DFT results

Ca$_5$Pd$_2$ (No. 15), (001) facet, 3.8 Å film; r2SCAN+D3(BJ)-ATM; work function φ 2.65 eV
NbSiSb (No. 129), (101) facet, 13.3 Å film; LDA; work function φ 4.93 eV